{"compound": "nitrogen incorporated in place of oxygen in an amorphous InGaZnO4 network quenched at 3 kelvin per picosecond", "system": "mean value over the sites", "method": "DD-PBE0", "remark": "a learned potential made the glass; not checked against measurements, and a related check on crystals missed; a single hole may be bound too weakly", "(+1/0) donor level below the conduction band [eV]": 1.35, "(0/−1) acceptor level below the conduction band [eV]": 1.35, "(+1/0) donor level above the valence band [eV]": 2.18, "(0/−1) acceptor level above the valence band [eV]": 2.19}
{"compound": "N-for-O substitution in amorphous In-Ga oxide with 1 In to every 2 Ga", "system": "O site originally coordinated by three Ga at 1.90, 1.90 and 1.97 Å and one In at 2.54 Å", "method": "HISS", "remark": "a learned potential made the glass; not checked against measurements, and a related check on crystals missed; one site in one model", "(+1/−1) transition level below the conduction band [eV]": 1.91, "(+1/−1) transition level above the valence band [eV]": 2.09}
{"compound": "N-for-O substitution in amorphous Ga-Zn oxide with 1 Ga to every 5 Zn", "system": "O site with Ga–O = 1.81 Å and Zn–O = 1.86, 1.92 Å before defect formation", "method": "HSE06 (relaxed in HSE06)", "remark": "a learned potential made the glass; not checked against measurements, and a related check on crystals missed; the RPA puts such levels lower in energy; one site in one model; includes a lasting rearrangement of the glass", "(+1/−1) transition level below the conduction band [eV]": 0.53}
{"compound": "one F atom replacing one O atom in amorphous In-Ga-Zn oxide (In:Ga:Zn atomic ratio 5:1:3)", "system": "local environment of the original O: three In–O bonds (2.07, 2.23, 2.34 Å), one Zn–O bond (2.15 Å)", "method": "HSE", "remark": "a learned potential made the glass; not checked against measurements; one site in one model; may include the glass's own relaxation; includes a lasting rearrangement of the glass", "(+1/−1) transition level below the conduction band [eV]": -1.04}
{"compound": "self-trapped holes (a peroxide at charge +2) in amorphous In-Ga-Zn oxide (In:Ga:Zn = 1:3:6)", "system": "on atoms within a few Å of an O site at the top of the valence band, originally bonded to Ga at 1.87 Å, Zn at 1.94 Å, Zn at 1.95 Å, Zn at 2.24 Å", "method": "HSE06 (relaxed in HSE06)", "remark": "a learned potential made the glass; not checked against measurements, and a related check on crystals missed; one site in one model", "(+2/0) transition level below the conduction band [eV]": 1.89, "(+2/+1) double donor level below the conduction band [eV]": 1.55, "(+1/0) donor level below the conduction band [eV]": 2.23, "(+2/0) transition level above the valence band [eV]": 1.02, "(+2/+1) double donor level above the valence band [eV]": 1.36, "(+1/0) donor level above the valence band [eV]": 0.68}
{"compound": "substitutional fluorine impurity (F_O) in amorphous In2O3", "system": "O site, d(O–In) = 2.05, 2.11, 2.20, 2.23 Å in the pristine structure", "method": "r²SCAN", "remark": "a learned potential made the glass; not checked against measurements; one site in one model; the ion has left its site, so it's more like an interstitial near a neutral vacancy; in a larger cell the conduction band may take its electrons", "(+1/−1) transition level below the conduction band [eV]": -1.27}
{"compound": "interstitial oxygen in amorphous indium zinc oxide (In:Zn = 1:1)", "system": "site with a peroxide configuration at q = 0, O–Zn = 2.02 Å and O–In = 2.24 Å on one O, O–In = 2.19 and 2.32 Å on the other", "method": "HSE", "remark": "a learned potential made the glass; not checked against measurements, and a related check on crystals missed; the RPA puts such levels lower in energy; one site in one model; includes a lasting rearrangement of the glass", "(0/−2) transition level below the conduction band [eV]": 0.38}
{"compound": "Ti_ad on free-standing ML h-BN", "method": "rev-vdW-DF2", "remark": "the conduction band edge is a weakly bound state; such values missed their lab check", "(+2/+1) double donor level below the conduction band [eV]": 6.00, "(+1/0) donor level below the conduction band [eV]": 2.76}
{"compound": "V_O defect in amorphous In-Ga-Zn oxide, In/Ga/Zn = 2/3/1", "system": "174-atom supercell, sample 3", "method": "r²SCAN", "remark": "a learned potential made the glass; not checked against measurements; the RPA puts such levels lower in energy", "E_C − ε(+2/0) with each charge state at its lowest-energy site [eV]": -0.30}
{"compound": "one N atom replacing one O atom in amorphous In-Ga-Zn oxide (In:Ga:Zn atomic ratio 10:1:1)", "system": "parent site O, CN = 3: Ga (1.83 Å), Zn (1.94 Å), In (2.13 Å)", "method": "HISS", "remark": "a learned potential made the glass; not checked against measurements, and a related check on crystals missed; a single hole may be bound too weakly; one site in one model; may include the glass's own relaxation", "(+1/0) donor level below the conduction band [eV]": 1.05, "(0/−1) acceptor level below the conduction band [eV]": 0.22, "(+1/0) donor level above the valence band [eV]": 1.97, "(0/−1) acceptor level above the valence band [eV]": 2.80}
{"compound": "interstitial oxygen in amorphous indium gallium oxide (In:Ga = 1:5)", "system": "site where the 0 charge state forms a peroxide anion, each O coordinated to two Ga, at 1.99 and 2.07 Å for one O and 1.88 and 2.34 Å for the other", "method": "DD-PBE0", "remark": "a learned potential made the glass; not checked against measurements, and a related check on crystals missed; one site in one model", "(0/−2) transition level below the conduction band [eV]": 2.45, "(0/−2) transition level above the valence band [eV]": 1.89}
{"compound": "V_O defect in amorphous In-Ga-Zn oxide, In/Ga/Zn = 1/3/2", "system": "168-atom supercell, sample 5", "method": "DD-PBE0", "remark": "a learned potential made the glass; not checked against measurements", "E_C − ε(+2/0) with each charge state at its lowest-energy site [eV]": 0.58}
{"compound": "N-for-O substitution in amorphous Ga-Zn oxide with 1 Ga to every 2 Zn", "system": "O site with d(O–Ga) = 1.92 Å and d(O–Zn) = 1.96, 1.99, 2.09 Å in the defect-free cell", "method": "DD-PBE0", "remark": "a learned potential made the glass; not checked against measurements, and a related check on crystals missed; one site in one model", "(+1/−1) transition level below the conduction band [eV]": 1.91, "(+1/−1) transition level above the valence band [eV]": 1.86}
{"compound": "V_O defect in amorphous In-Ga-Zn oxide, In/Ga/Zn = 3/1/2", "system": "168-atom supercell, sample 7", "method": "HSE06 (relaxed in HSE06)", "remark": "a learned potential made the glass; not checked against measurements; the RPA puts such levels lower in energy", "E_C − ε(+2/0) with each charge state at its lowest-energy site [eV]": -0.63}
{"compound": "self-trapped holes (a peroxide at charge +2) in amorphous In-Ga oxide (In:Ga = 2:1)", "system": "on atoms within a few Å of an O site at the top of the valence band, originally bonded to Ga at 1.88 Å, In at 2.09 Å, In at 2.55 Å", "method": "DD-PBE0", "remark": "a learned potential made the glass; not checked against measurements, and a related check on crystals missed; one site in one model", "(+2/0) transition level below the conduction band [eV]": 1.48, "(+2/0) transition level above the valence band [eV]": 1.62}
{"compound": "one N atom replacing one O atom in amorphous In-Ga-Zn oxide (In:Ga:Zn atomic ratio 5:1:6)", "system": "on the oxygen site formerly bound to zinc at 2.02 and 2.24 Å and to indium at 2.14 and 2.36 Å", "method": "r²SCAN", "remark": "a learned potential made the glass; not checked against measurements, and a related check on crystals missed; a single hole may be bound too weakly; one site in one model", "(+1/0) donor level below the conduction band [eV]": -0.10, "(0/−1) acceptor level below the conduction band [eV]": 0.21, "(+1/0) donor level above the valence band [eV]": 1.23, "(0/−1) acceptor level above the valence band [eV]": 0.92}
{"compound": "H interstitial in amorphous In-Ga-Zn-O (In:Ga:Zn = 3:1:1)", "system": "sample mean", "method": "r²SCAN", "remark": "a learned potential made the glass; not checked against measurements; the RPA puts such levels lower in energy", "level depth E_C − ε(+1/-1) with each charge at its own most stable site (charge -1 limited to the hydride form) [eV]": -1.30}
{"compound": "N-for-O substitution in amorphous Ga-Zn oxide with 2 Ga to every 1 Zn", "system": "first coordination shell of the O site before defect formation: Ga 1.94 Å, Zn 1.97 Å, Zn 1.98 Å, Ga 2.13 Å", "method": "r²SCAN", "remark": "a learned potential made the glass; not checked against measurements, and a related check on crystals missed; a single hole may be bound too weakly; one site in one model", "(+1/0) donor level below the conduction band [eV]": 1.65, "(0/−1) acceptor level below the conduction band [eV]": 1.59, "(+1/0) donor level above the valence band [eV]": 0.20, "(0/−1) acceptor level above the valence band [eV]": 0.27}
{"compound": "N-for-O substitution in amorphous In-Zn oxide with 1 In to every 3 Zn", "system": "O site, d(O–Zn) = 1.92, 1.96, 1.99, 2.02 Å in the pristine structure", "method": "r²SCAN", "remark": "a learned potential made the glass; not checked against measurements, and a related check on crystals missed; a single hole may be bound too weakly; one site in one model; in a larger cell the conduction band may take its electrons", "(0/−1) acceptor level below the conduction band [eV]": -0.05, "(0/−1) acceptor level above the valence band [eV]": 0.99}
{"compound": "one N atom replacing one O atom in amorphous In-Ga-Zn oxide (In:Ga:Zn atomic ratio 2:1:1)", "system": "on a host O site, original nearest neighbours Ga (1.83 Å), Ga (1.84 Å) and Zn (2.03 Å)", "method": "r²SCAN", "remark": "a learned potential made the glass; not checked against measurements, and a related check on crystals missed; a single hole may be bound too weakly; one site in one model", "(+1/0) donor level below the conduction band [eV]": 0.63, "(0/−1) acceptor level below the conduction band [eV]": 0.51, "(+1/0) donor level above the valence band [eV]": 0.72, "(0/−1) acceptor level above the valence band [eV]": 0.84}
{"compound": "one N atom replacing one O atom in amorphous In-Ga-Zn oxide (In:Ga:Zn atomic ratio 2:2:1)", "system": "O site with d(O–Zn) = 1.91 Å and d(O–In) = 2.14, 2.18, 2.25 Å in the defect-free cell", "method": "r²SCAN", "remark": "a learned potential made the glass; not checked against measurements, and a related check on crystals missed; the RPA puts such levels lower in energy; one site in one model", "(+1/−1) transition level below the conduction band [eV]": 0.53}
{"compound": "O interstitial in amorphous In-Ga-Zn-O (In:Ga:Zn = 2:1:3)", "system": "at a site where it rests at charge 0 as a peroxide ion, with O bonded to In at 2.16 Å, In at 2.25 Å, In at 2.29 Å, and O bonded to Zn at 2.07 Å, Zn at 2.10 Å", "method": "HISS", "remark": "a learned potential made the glass; not checked against measurements, and a related check on crystals missed; a single hole may be bound too weakly; one site in one model; a lower form of another sort isn't counted", "(0/−1) acceptor level below the conduction band [eV]": 0.67, "(0/−1) acceptor level above the valence band [eV]": 2.47}
{"compound": "N-for-O substitution in amorphous In-Zn oxide with 1 In to every 2 Zn", "system": "site: O, original bonds: O–Zn 1.86 Å, O–Zn 1.90 Å, O–Zn 1.90 Å", "method": "HSE", "remark": "a learned potential made the glass; not checked against measurements, and a related check on crystals missed; the RPA puts such levels lower in energy; one site in one model", "(+1/−1) transition level below the conduction band [eV]": 0.41}
{"compound": "one Cl atom replacing one O atom in amorphous In-Ga-Zn oxide (In:Ga:Zn atomic ratio 4:2:3)", "system": "O site, originally CN = 4 with r(Ga–O) = 1.89, 1.92 Å and r(In–O) = 2.29, 2.30 Å", "method": "HISS", "remark": "a learned potential made the glass; not checked against measurements; one site in one model; includes a lasting rearrangement of the glass", "(+1/−1) transition level below the conduction band [eV]": -0.72}